DFT results

A 2D sheet of TlGaTe2 was studied in PBE (remark: doubtful), where its CBM depth below vacuum equals 4.0 eV. Co3PdSi4 (space group R3) (+1% uniaxial strain along [0001]) was studied in PBE, where its mean density of states in a window of roughly ±0.2 eV centred on EF equals 0.439 states/eV per atom, its E_strained − E_unstrained equals 0.853 meV/atom and its tension-positive uniaxial stress equals 2.303 GPa. Within PBEsol, epsilon-CoSi (+3.6% biaxial strain parallel to (001)) is found to have a V/N of 11 Å^3/atom. orthorhombic FeCoPt2 (space group Cmmm, #65) (under +4.5% shear between [001] and [010]) was studied in r2SCAN, where its theoretical VBM–CBM gap equals 0.0 eV.